## PbZrO4 (001) (#88)
DFT (r2SCAN) results
ionization potential (IP): 7.45 eV